DFT results

When the reaction Mo((CH3)3CN)* → Mo(CH3C(CH2)(CH3)N)* + H* on Mo(110) is calculated with RPBE//rev-vdW-DF2 (remark: a bond is so stretched that an adsorbate may be little more than its pieces; a ligand is bound by another atom than usual; the barrier may be too low, as DFT didn't follow the whole path), the energy barrier for the surface reaction from the adsorbed initial state is 0.82 eV.
We ran optB88-vdW//rev-vdW-DF2 on the reaction Al(N(CH3)2)3Br* → Al(N(CH3)2)3* + Br* on Al-terminated γ-TiAl(110) (remark: the same calculation in rev-vdW-DF2 missed its lab check) and found that its energy barrier for the surface reaction from the adsorbed initial state is 0.92 eV.
We ran optB88-vdW//rev-vdW-DF2 on the surface reaction SiClF2_ads → SiF2_ads + Cl_ads on NiSi(111), Ni/Si termination (remark: the same calculation in rev-vdW-DF2 missed its lab check) and found that its energy barrier for the surface reaction from the adsorbed initial state is 0.31 eV.
When the decomposition of surface-bound CH2CHCHCHCHCH to surface-bound CH2CHCHCCHCH and hydrogen adatom on Cu(111) is calculated with r²SCAN+rVV10//rev-vdW-DF2 (remark: the same calculation in rev-vdW-DF2 missed its lab check), the energy barrier for the surface reaction from the adsorbed initial state is 1.13 eV.
We ran RPBE//rev-vdW-DF2 on the reaction IrO(MeCp)* → Ir(MeCp)* + O* on Ir(111) and found that its energy barrier for the surface reaction from the adsorbed initial state is 0.05 eV.
We ran rev-vdW-DF2 on the reaction RhCl(CO)2* → Rh(CO)2* + Cl* on Rh(111) precovered with 6.0 CH3 per nm² (1.01 nm² cell) (remark: this method missed its lab check on clean surfaces' barriers; the layer rearranges into a higher form than its reference, and a lower one may exist; the search may have missed a lower arrangement of the layer) and found that its energy barrier for the surface reaction from the adsorbed initial state is 0.53 eV, its apparent activation energy relative to the gas-phase reactant is -2.59 eV and its ΔΔE_TS (covered − clean, each vs. gas phase) is 0.75 eV.
We ran optB88-vdW//rev-vdW-DF2 on CoH(PF3)* dissociation to CoH* + PF3* on CoSi2(111)-Si (remark: the same calculation in rev-vdW-DF2 missed its lab check; the barrier may be too low, as DFT didn't follow the whole path) and found that its energy barrier for the surface reaction from the adsorbed initial state is 1.44 eV.
When C2H4* dissociation to CH2CH* and H* on Mo/Si-terminated t-MoSi2(110) is calculated with optB88-vdW//rev-vdW-DF2 (remark: the same calculation in rev-vdW-DF2 missed its lab check), the energy barrier for the surface reaction from the adsorbed initial state is 0.60 eV and the apparent activation energy relative to the gas-phase reactant is -0.54 eV.